With HSE06, we obtain for B on Al's site next to Li on Al's site in wurtzite AlN [P63mc] (charge 0, spin 1, about C1 symmetry, nucleus: Al with 4 N at 1.87 to 1.91 Å, 4.57 Å from the atom with the most spin) (remark: the isotropic part lacks core polarization) a smallest-magnitude principal value of the ²⁷Al hyperfine tensor of -11.9 MHz, an intermediate-magnitude principal value of the ²⁷Al hyperfine tensor of -13.2 MHz and a largest-magnitude principal component of A(²⁷Al) of -13.6 MHz.